Computed values

crystal  case  functional  remark  result
amorphous In-Ga-Zn-O (In:Ga:Zn = 1:3:6)  H on metal at interstitial H (charge -1)  r2SCAN  such values missed their lab check, which had only other elements; a learned potential made the glass; some sites include a lasting rearrangement of the glass; most sites probably have a lower form  site-averaged ²H quadrupolar coupling magnitude abs(C_Q) over 14 sites bonded to 2 Zn 0.055 MHz
amorphous In-Ga-Zn oxide (In:Ga:Zn = 1:1:2)  H on metal at interstitial H (charge -1)  LAK on r²SCAN geometries  such values missed their lab check, which had only other elements; a learned potential made the glass; some sites include a lasting rearrangement of the glass; most sites probably have a lower form  magnitude of the ²H NQCC C_Q, 33-site average 0.063 MHz; ²H quadrupole coupling e²qQ/h (C_Q), smallest magnitude among 33 sites 0.032 MHz; ²H C_Q magnitude (max. of 33 sites) 0.112 MHz; site-to-site variation in the absolute ²H quadrupole coupling constant C_Q (1σ, 33 sites) 0.022 MHz; mean magnitude of the nuclear quadrupole coupling constant C_Q of ²H over the 8 sites bonded to 1 Ga and 1 Zn 0.072 MHz; mean magnitude of the nuclear quadrupole coupling constant C_Q of ²H over the 4 sites bonded to 1 In and 1 Ga 0.075 MHz
In2O3 with an amorphous structure  H on metal at an O vacancy holding one H (charge +1)  HSE06 on r²SCAN geometries  such values missed their lab check, which had only other elements; a learned potential made the glass; some sites include a lasting rearrangement of the glass  magnitude of the ²H NQCC C_Q, 21-site average 0.048 MHz; ²H quadrupole coupling e²qQ/h (C_Q), smallest magnitude among 21 sites 0.025 MHz; ²H C_Q magnitude (max. of 21 sites) 0.067 MHz; site-to-site variation in the absolute ²H quadrupole coupling constant C_Q (1σ, 21 sites) 0.012 MHz; site-averaged ²H quadrupolar coupling magnitude abs(C_Q) over 15 sites bonded to 2 In 0.049 MHz; site-averaged ²H quadrupolar coupling magnitude abs(C_Q) over 5 sites bonded to 3 In 0.044 MHz